| Compound | Method | Remark | Energy of reaction with all species adsorbed separately [eV] |
|---|---|---|---|
| *MoHOCl3 + *H → *MoOCl3 + *H2 on Mo(110) | RPBE//rev-vdW-DF2 | this method puts whole depositions too far uphill | 0.65 |